First-principles data

Within r2SCAN+rVV10, the reaction GeH3* → GeH2* + H* (decomposition of an adsorbed fragment; the group's H moves to a surface Si atom that is three or more bonds from its site, and its Ge atom bonds to a surface Si atom that is bonded to its site) at the two atoms of one dimer (Si-GeH3 and Si-H) on otherwise clean Si(001)-(2×1) with one C substituent in the nearest equivalent top site unbonded to the site (2.36 nm² cell) (remark: this method missed its lab check on barriers; a bare dimer is flat rather than buckled in some state; a higher saddle may lie on the way; a spin crossing wasn't calculated; a structure isn't fully relaxed) is found to have an energy barrier of 0.71 eV and an activation energy for the back reaction of 0.79 eV.

Within ωB97M-V/SMD//B3LYP-D4 with no outer waters and a literature proton hydration energy, the dissociation of [Zr(OH)₃(H₂O)₃]⁺ into [Zr(OH)₄(H₂O)₂] and H⁺ in aqueous solution (remark: this method missed its lab check; the method's mean absolute error on like measurements is 4.1 log units) is found to have a pKa (25 °C) of 3.2 and a standard Gibbs free energy of reaction at 25 °C of 18.2 kJ/mol.

initially bare β-Si3N4(10-10), after adsorbing 2.3 HF per nm² (1.32 nm² cell) was studied in r2SCAN+rVV10 (remark: a rebuilt layer, which a real surface needn't reach; from a provisional projection), where its mean H-N ICOHP for added H bonded to 1 N equals -8.61 eV and its mean ICOBI per H–N bond, added H with 1 N neighbors equals 0.82.

A surface O atom (bonded to H and 2 Zr; level with the surface's top heavy atom; one of 3 alike) of hydroxylated m-ZrO₂(1̄11) at a bridging OH coverage of 4.5 nm⁻² was studied in r2SCAN+rVV10, where its O-H bond distance equals 0.96 Å, its shortest O-Zr bond distance equals 2.19 Å and its largest bond length d(O–Zr) equals 2.36 Å.

Within GGA-PBEsol, polar orthorhombic (Pca21) HfO2 with Ca on 3.12% of the cation sites and compensating vacancies on 1.56% of the O sites (clamped to the polar phase's (111) plane at +3% biaxial strain, in its own lowest orientation, one quasi-random Hf31CaO63 cell) (remark: not checked against measurements) is found to have a shortest axis of the pseudocubic unit cell of 5.086 Å, an intermediate pseudocubic lattice constant of 5.105 Å and a longest pseudocubic lattice parameter of 5.299 Å.

Within LAK on r2SCAN geometries, a Zn atom (neighbours O at 1.90, 1.99, 2.03 and 2.09 Å; nearest metal Ga at 3.03 Å; 4.69 Å from the defect) at an O vacancy holding one H (charge 0; as H on metal; the missing O was bonded to 1 In, 1 Ga and 1 Zn; nearest metals Zn at 1.9 Å, In at 2.2 Å, Ga at 2.9 Å, Zn at 3.3 Å and Zn at 3.7 Å) in amorphous In-Ga-Zn oxide (In:Ga:Zn = 1:3:2) (remark: a learned potential made the glass; this form is never the stable one in HSE06) is found to have an atomic s spin population ρs in the PAW sphere of 0.003 electrons, an atomic p spin population (PAW sphere) of 0.003 electrons and a local d spin magnetization in the PAW sphere of 0.002 electrons.

the gas-phase dissociation MoI → Mo + I was studied in ωB97M-V//ωB97X-D3(BJ) (remark: not checked against measurements; includes a large, rough spin-orbit shift), where its bond dissociation energy at 0 K equals 2.57 eV.

Within PBEsol on r2SCAN geometries, Li on Ta's site in amorphous Ta2N (mean over sites) (remark: not checked against measurements; a learned potential made the glass; only 2 sites gave a value; sites were chosen for an easy hop of the host's atom) is found to have a vacancy exchange barrier with a neighboring Ta vacancy of 0.33 eV and a vacancy-hop activation energy relative to Ta self-diffusion (migration barrier difference minus binding energy) of -0.60 eV.